DFT results

compound  space group  case  method  result
AlNi2  Cmc21  -  optB86b-vdW  near-Fermi-level density of states (DOS, window half-width ≈ 0.2 eV) 0.734 states/eV per atom
Y2C electride  R-3m  +0.8% biaxial strain in the (0001) plane  r²SCAN+D3(BJ)-ATM  near-Fermi-level density of states (DOS, window half-width ≈ 0.2 eV) 0.774 states/eV per atom; average electron speed at the Fermi level 2.202 10⁵ m/s; strain-induced change in total energy 1.754 meV atom⁻¹; avg. in-plane stress (+ = tension) 1.528 GPa
CaPPd  P63/mmc  -  DFT-HSE06  near-Fermi-level density of states (DOS, window half-width ≈ 0.2 eV) 0.379 states/eV per atom
C2NbSiTa2  I4mm  lattice fixed to that of Ta2VC2Si  DFT-HSE06  near-Fermi-level density of states (DOS, window half-width ≈ 0.2 eV) 0.159 states/eV per atom
AgSbTe  C2/m  -  r²SCAN+D4+SOC  near-Fermi-level density of states (DOS, window half-width ≈ 0.2 eV) 0.213 states/eV per atom
HgZr5  P4/mmm  lattice fixed to that of Zr5Zn  HISS  near-Fermi-level density of states (DOS, window half-width ≈ 0.2 eV) 1.034 states/eV per atom
AlGa2Ti  I-4m2  -  WC  near-Fermi-level density of states (DOS, window half-width ≈ 0.2 eV) 0.373 states/eV per atom; average electron speed at the Fermi level 5.379 10⁵ m/s
Si4C3Ge  Pmm2  at 6 GPa  DFT-r2SCAN  near-Fermi-level density of states (DOS, window half-width ≈ 0.2 eV) 0.093 states/eV per atom
Cu2MoTi3  P4/mmm  -  DFT-PBEsol  near-Fermi-level density of states (DOS, window half-width ≈ 0.2 eV) 1.163 states/eV per atom; polycrystalline shear modulus in the Voigt-Reuss-Hill approximation 44.91 GPa; Hill-averaged Young's modulus 122.7 GPa; elastic stiffness c11 213.2 GPa; elastic stiffness c12 135.0 GPa; elastic stiffness c13 126.0 GPa
Al2In2LaY  P-3m1  lattice fixed to that of LaYZn2In2  DFT-HSE06  near-Fermi-level density of states (DOS, window half-width ≈ 0.2 eV) 0.381 states/eV per atom
Co4MnPd  P2/m  -  r²SCAN+rVV10  near-Fermi-level density of states (DOS, window half-width ≈ 0.2 eV) 0.617 states/eV per atom; near-EF spin polarization -54.04 %; highest spin magnetic moment among all atomic sites 3.754 Bohr magnetons
CaYAu2Ge2  P-3m1  -  HSEsol  near-Fermi-level density of states (DOS, window half-width ≈ 0.2 eV) 0.425 states/eV per atom; polycrystalline shear modulus in the Voigt-Reuss-Hill approximation 44.49 GPa; Hill-averaged Young's modulus 112.2 GPa; elastic stiffness c11 184.8 GPa; elastic stiffness c12 68.44 GPa; elastic stiffness c13 50.16 GPa
TaNbCo3Cu  R3m  +1.5% biaxial strain in the (0001) plane  DFT-r2SCAN  near-Fermi-level density of states (DOS, window half-width ≈ 0.2 eV) 1.030 states/eV per atom; strain-induced change in total energy 7.634 meV atom⁻¹; avg. in-plane stress (+ = tension) 6.349 GPa
Au5Mn  Cmmm  -  MVS  near-Fermi-level density of states (DOS, window half-width ≈ 0.2 eV) 0.321 states/eV per atom; near-EF spin polarization -17.92 %; highest spin magnetic moment among all atomic sites 4.229 Bohr magnetons
TaWGeSi3  P4mm  -1.6% biaxial strain in the (100) plane  rev-vdW-DF2  near-Fermi-level density of states (DOS, window half-width ≈ 0.2 eV) 0.227 states/eV per atom
Al3AsInN3  R3m  -0.75% equibiaxial strain in (0001)  vdW-DF2  near-Fermi-level density of states (DOS, window half-width ≈ 0.2 eV) 0.121 states/eV per atom; strain-induced change in total energy 1.147 meV atom⁻¹; avg. in-plane stress (+ = tension) -1.512 GPa